Cr2SeSCl2 in Pmm2, orthorhombic by r2SCAN+rVV10 => mean electron mass 0.50 m_e
NdNi12B6 in Cmc2_1, orthorhombic by DFT-r2SCAN => states at the Fermi level per eV per atom of its element (Nd 5d) 0.48, states at the Fermi level per eV per atom of its element (Ni 3d) 0.48, states at the Fermi level per eV per atom of its element (B 2p) 0.25